With ωB97M-V//PBE0-D3(BJ), we obtain for gaseous V(SiMe3)Cl3 a ground-state 2S+1 of 2. With r2SCAN with spin–orbit coupling + Boltzmann transport, we obtain for Re$_2$C [P6$_3$/mmc] (remark: the same calculation in r2SCAN missed its lab check) an electrical resistivity due to phonon scattering at 373 K, current along a of 15.2 μΩ·cm, a ρ$_{ph}$ along the c axis at 373 K of 6.27 μΩ·cm and a ρ$_{ph}$,avg at 373 K (average over directions) of 10.3 μΩ·cm. With harmonic transition-state theory on rev-vdW-DF2, we obtain for hfac* + N$_2$H$_4$* → Hhfac* + NH$_2$NH* on Cu(111) (Hhfac: hexafluoroacetylacetone (enol), hfac: hexafluoroacetylacetonate) (remark: this method missed its lab check on barriers) a log10 of the reverse rate constant in s⁻¹ at 300 °C, per site at unit coverages of 11.6. With DFT-PBEsol, we obtain for L21 Cu$_2$ScAl (remark: not checked against measurements) a square of the Drude plasma energy, (ħω_p)² of 25.9 eV².